1. Sr2Pd2In in P-1, Sn substituting for In, 1 in 6: DFT-r2SCAN DOS within ~0.4 eV of E_F 0.431 states/eV per atom
2. VMo3Te4S4 in Pm: r²SCAN+rVV10+SOC DOS within ~0.4 eV of E_F 0.355 states/eV per atom
3. triclinic Si5C3 in P1, no. 1, neutral v_C center (site 3 of 3), 32 atoms per supercell: DFT-r2SCAN DOS within ~0.4 eV of E_F 0.116 states/eV per atom
4. tetragonal ZrMo2 in I4_1/amd, no. 141, Sc_Zr center, 25% Sc-doped, under -0.8% (001) epitaxial strain: DFT (LDA) DOS within ~0.4 eV of E_F 0.689 states/eV per atom
5. InGaSe3 in R3c: DFT (LDA) DOS within ~0.4 eV of E_F 0.069 states/eV per atom
6. orthorhombic CoNiSi4 in Pmmn, no. 59: DFT-PBEsol DOS within ~0.4 eV of E_F 0.201 states/eV per atom
7. sudburyite (PdSb) in P63/mmc, Zn substituting for Pd, 1 in 16: DFT-PBEsol DOS within ~0.4 eV of E_F 0.453 states/eV per atom
8. dhcp aluminum, B_Al center (site 2 of 2), substituted fraction x = 1/36: PBE+rVV10L DOS within ~0.4 eV of E_F 0.400 states/eV per atom
9. orthorhombic MgHfB4 in Pmmm, no. 47, Ti_Hf center, 25% Ti-doped: DFT-PBEsol DOS within ~0.4 eV of E_F 0.232 states/eV per atom
10. hexagonal TaMo3S8 in P-6m2, no. 187, N_S center (site 4 of 4), 12.5% N-doped: DFT-r2SCAN DOS within ~0.4 eV of E_F 0.064 states/eV per atom
11. tetragonal MnFeNi2 in P4/mmm, no. 123: DFT-PBE (remark: doubtful) DOS within ~0.4 eV of E_F 1.213 states/eV per atom, spin polarization ratio near the Fermi energy 5.13 %
12. NiAs-type chromium monotelluride: DFT-PBE DOS within ~0.4 eV of E_F 0.583 states/eV per atom, spin polarization ratio near the Fermi energy 48.04 %, largest atomic spin magnetic moment 3.361 Bohr magnetons; vs experiment: ordered moment 2.45 μB (NiAs type, for Cr)
13. 1T-platinum diselenide, I_Se center, substituted fraction x = 1/18: DFT (LDA) DOS within ~0.4 eV of E_F 0.318 states/eV per atom
14. cubic YB6 (yttrium hexaboride) in Pm-3m, no. 221, neutral v_Y center, 28 atoms per supercell: SCAN DOS within ~0.4 eV of E_F 0.057 states/eV per atom
15. trigonal Sn3C2Ge in P3m1, no. 156, B_C center (site 1 of 4), 25% B-doped: MS2 DOS within ~0.4 eV of E_F 0.171 states/eV per atom
16. TiB in Pnma: DFT-PBE DOS within ~0.4 eV of E_F 0.542 states/eV per atom